Simulation summary

Formula	Symmetry	Case	Functional	Remark	Result
B₂SiGe₃P₂	C2	-	MS-PBEl	-	atomic volume 16.5 Å^3/atom
TiZrCGe	P-6m2	-	TM	-	atomic volume 14.7 Å^3/atom
Fe₃As₂	P-3m1	on the lattice of Ru3As2	SevenNet-0 (machine-learned potential)	without LO-TO splitting	highest phonon wavenumber at q = 0 (without LO–TO splitting) 211 1/cm
CaFe₂Si₂	I4/mmm	-2% uniaxial strain along [100]	PBEsol	-	lowest q = 0 optical phonon frequency ν_opt (minus sign if imaginary) 187.9 1/cm
Mg₄ZnSe₂Te₃	R3m	-	AM05+U	-	conduction-band effective mass 0.18 m₀
ZrPtCoZn	I-4m2	-	r²SCAN	-	N(E) within ~0.2 eV of E_F 0.324 states/eV per atom; mean Fermi velocity ⟨v_F⟩ 5.095 10⁵ m/s; spin polarization near E_F 71.35 %; largest atomic spin magnetic moment 1.455 Bohr magnetons
V₂PdSi₂	Immm	-	HSE03	-	atomic volume 13.5 Å^3/atom
HfTiSi₂S₈	I-4m2	-0.75% uniaxial strain along [100]	rev-vdW-DF2	-	atomic volume 19.9 Å^3/atom
Sb₄GaNAs₄	I-4	-	r²SCAN	-	lowest q = 0 optical phonon frequency ν_opt (minus sign if imaginary) 56.55 1/cm
RbGe₂N₂I₃	Pmmn	-	PBEsol	-	lowest q = 0 optical phonon frequency ν_opt (minus sign if imaginary) -50.89 1/cm
Zr₂InZn₆	P6/mmm	-	PET-OMAD-S (machine-learned potential)	-	enthalpy of formation -0.18 eV atom⁻¹
Pd₂Si	P-62m	-	LDA	-	N(E) within ~0.2 eV of E_F 0.212 states/eV per atom
ZrNbIn	I4mm	-	PET-OMat-S (machine-learned potential)	-	lowest q = 0 optical phonon frequency ν_opt (minus sign if imaginary) 152.5 1/cm
Li2YAlO4	I-42m	-	WC	doubtful: it includes the strain energy of another functional's geometry	enthalpy of formation -2.98 eV atom⁻¹
KCaBr3	Cmcm	-2.25% biaxial strain in the (001) plane, other dimensions held	PBEsol+D3(BJ)	-	theoretical direct gap E_g,dir 4.407 eV
SrAuSF	P4/nmm	-	BEEF-vdW	without LO-TO splitting	highest phonon wavenumber at q = 0 (without LO–TO splitting) 291 1/cm
Lu₂CN₂O₂	P6₃/mmc	-	PBEsol	-	incompressibility 139 GPa
ZrAuGa₂	P4/mmm	at 1.5 GPa	PBEsol	without LO-TO splitting	highest phonon wavenumber at q = 0 (without LO–TO splitting) 231 1/cm
Zn₃Cd₃SeTe₅	P3m1	-	PBEsol	doubtful: the gap is so narrow that the bands may be inverted	conduction-band effective mass 0.07 m₀
MgZnSn₂As₄	I-4	on the lattice of MgCdSn2As4	r2SCANh	-	theoretical energy band gap 0.71 eV
TiV2Mo9	Immm	-	PBEsol	-	atomic volume 14.9 Å^3/atom
MgPt₆Si	P4/mmm	-	MACE-MPA-0 (machine-learned potential)	without LO-TO splitting	highest phonon wavenumber at q = 0 (without LO–TO splitting) 272 1/cm
BeCdGe₂Bi₄	I-4	on the lattice of BeCdSn2Bi4	r2SCAN+SOC	-	N(E) within ~0.2 eV of E_F 0.152 states/eV per atom
Na₂SiN₂	C2/m	-	PBEsol	doubtful: it relaxed to a cell whose proportions differ from the given one's by over 8%	enthalpy of formation -0.14 eV atom⁻¹